Calculated properties

According to PET-OMAD-S (machine-learned potential), PbSe2 (I4/mcm) (+1.5% uniaxial strain along [100]) has a lowest optical phonon frequency at Γ (imaginary shown as negative) of -54.17 cm^-1.
At the r²SCAN level, Ba2CoSbO6 (Fm-3m, no. 225) (remark: not the ground state; doubtful: the run may have ended in a false, metastable or unconverged electronic or spin state) shows a lowest optical phonon frequency at Γ (imaginary shown as negative) of -938.5 cm^-1.
At the GGA-PBEsol level, ZnTiF6 (Fm-3m, no. 225) (+1.5% biaxial strain in the (001) plane) shows a lowest optical phonon frequency at Γ (imaginary shown as negative) of 28.84 cm^-1, an orientationally averaged electronic relative permittivity ε_r,∞ of 2.497, a long-wavelength index of refraction (isotropic average) of 1.580 and a refractive index difference n_e − n_o of -0.003.
According to r²SCAN+D3(BJ), NbZrS3Te (P3m1) has a lowest optical phonon frequency at Γ (imaginary shown as negative) of 28.86 cm^-1.
According to HSE, Ti2Ta2C3 (C2/m, no. 12) has a lowest optical phonon frequency at Γ (imaginary shown as negative) of 144.7 cm^-1.
According to GGA-PBEsol, In3P2As (Pmn2_1, no. 31) has a lowest optical phonon frequency at Γ (imaginary shown as negative) of 43.08 cm^-1, a mean phonon thermal conductivity κ_ph at a temperature of 300 K of 26.24 W/m·K and an average κ_L at 300 K (isotopically pure) of 26.31 W/m·K.
At the SevenNet-0 (machine-learned potential) level, AuCrO2 (R-3m, no. 166) (on the lattice of AuNiO2) shows a lowest optical phonon frequency at Γ (imaginary shown as negative) of 89.05 cm^-1.
According to PET-OMat-S (machine-learned potential), NbMo5Pt2 (P-4m2, no. 115) has a lowest optical phonon frequency at Γ (imaginary shown as negative) of 77.81 cm^-1.
At the SevenNet-l3i5 (machine-learned potential) level, K3Ta2NbO9 (Cmmm, no. 65) shows a lowest optical phonon frequency at Γ (imaginary shown as negative) of -160.1 cm^-1.
At the GGA-PBEsol level, Hg3Zn2S4Te (R3m, no. 160) (on the lattice of Cd3Zn2S4Te) shows a lowest optical phonon frequency at Γ (imaginary shown as negative) of 19.60 cm^-1.
According to GGA-PBEsol, InAl3As4 (I-42m, no. 121) has a lowest optical phonon frequency at Γ (imaginary shown as negative) of 73.51 cm^-1, a mean phonon thermal conductivity κ_ph at a temperature of 300 K of 21.23 W/m·K, an in-plane (⊥ c) lattice thermal conductivity at 300 K of 22.37 W/m·K, a lattice thermal conductivity in the c direction at 300 K of 18.96 W/m·K and an average κ_L at 300 K (isotopically pure) of 21.28 W/m·K.
According to PET-OMAD-S (machine-learned potential), BaRh2Sn (R-3m, no. 166) (-0.75% uniaxial strain along [0001]) has a lowest optical phonon frequency at Γ (imaginary shown as negative) of 64.68 cm^-1.
According to r²SCAN, Sr2Ni2Ru2Si3Ge (C2) (+0.75% biaxial strain in the (001) plane) has a lowest optical phonon frequency at Γ (imaginary shown as negative) of 115.1 cm^-1.
At the r²SCAN level, antifluorite Mg2C shows a lowest optical phonon frequency at Γ (imaginary shown as negative) of 381.3 cm^-1.
At the GGA-PBEsol level, BaMgF2 (R-3m, no. 166) shows a lowest optical phonon frequency at Γ (imaginary shown as negative) of 84.77 cm^-1.
According to GGA-PBEsol, Ta2CoAl3 (R-3m) (+1% uniaxial strain along [11-20], other dimensions held) has a lowest optical phonon frequency at Γ (imaginary shown as negative) of 101.4 cm^-1.
According to GGA-PBEsol, CsRbMg2Bi2 (P4mm, no. 99) has a lowest optical phonon frequency at Γ (imaginary shown as negative) of 48.19 cm^-1.
At the GGA-PBEsol level, Zn5S2SeTe2 (Cm, no. 8) (+2% biaxial strain in the (001) plane) shows a lowest optical phonon frequency at Γ (imaginary shown as negative) of 50.83 cm^-1.
At the GGA-PBEsol level, Mn3Mo (Immm, no. 71) shows a lowest optical phonon frequency at Γ (imaginary shown as negative) of 140.5 cm^-1.
According to PET-MAD-S 1.6 (machine-learned potential), InLaYAl (F-43m, no. 216) has a lowest optical phonon frequency at Γ (imaginary shown as negative) of 108.6 cm^-1.
According to GGA-PBEsol, Ta2Pd (P4/nmm, no. 129) has a lowest optical phonon frequency at Γ (imaginary shown as negative) of 82.33 cm^-1.
According to r²SCAN, CaTlSbBr2Cl4 (C2, no. 5) (+1.5% uniaxial strain along [001]) has a lowest optical phonon frequency at Γ (imaginary shown as negative) of 24.99 cm^-1, an orientationally averaged electronic relative permittivity ε_r,∞ of 3.495 and a long-wavelength index of refraction (isotropic average) of 1.869.
At the MACE-MPA-0 (machine-learned potential) level, W2CSi (Pmn2_1, no. 31) shows a lowest optical phonon frequency at Γ (imaginary shown as negative) of 70.31 cm^-1.
According to GGA-PBEsol, BaCaZnSn (F-43m) has a lowest optical phonon frequency at Γ (imaginary shown as negative) of 68.24 cm^-1.
At the GGA-PBEsol level, LuLi2GaS4 (I-4, no. 82) shows a lowest optical phonon frequency at Γ (imaginary shown as negative) of 83.92 cm^-1, an orientationally averaged electronic relative permittivity ε_r,∞ of 4.710, a long-wavelength index of refraction (isotropic average) of 2.170 and a refractive index difference n_e − n_o of 0.058.
According to GGA-PBEsol, Sc6AlN7 (Immm) (+1.6% biaxial strain in the (001) plane) has a lowest optical phonon frequency at Γ (imaginary shown as negative) of -114.4 cm^-1.
According to HSE, FeAl (Imma) (remark: doubtful: it relaxed to a cell whose proportions differ from the given one's by over 8%) has a lowest optical phonon frequency at Γ (imaginary shown as negative) of 165.9 cm^-1.
At the GGA-PBEsol level, In4PSb3 (P3m1, no. 156) (on the lattice of In4AsSb3) shows a lowest optical phonon frequency at Γ (imaginary shown as negative) of 28.56 cm^-1.
At the HSE06+D3(BJ) level, In4Se3S (R3m, no. 160) (at 0.5 GPa) shows a lowest optical phonon frequency at Γ (imaginary shown as negative) of 24.86 cm^-1.
At the GGA-PBEsol level, Nb4Mo3Pt (Pmmm, no. 47) (+4.5% biaxial strain in the (001) plane) shows a lowest optical phonon frequency at Γ (imaginary shown as negative) of 72.07 cm^-1.
According to SevenNet-0 (machine-learned potential), Ir2Co5NiGe4 (Fmm2, no. 42) has a lowest optical phonon frequency at Γ (imaginary shown as negative) of 26.69 cm^-1.
According to GGA-PBEsol, Ta4Nb2C3 (P31m, no. 157) has a lowest optical phonon frequency at Γ (imaginary shown as negative) of 136.3 cm^-1, an e-ph resistivity at 300 K (I ∥ ab) of 19.76 μΩ cm, a phonon-limited resistivity along the c axis at 300 K of 16.24 μΩ cm, an EPC constant λ of 0.180 and an electron mean free path (EMFP) at 300 K of 15.42 nm.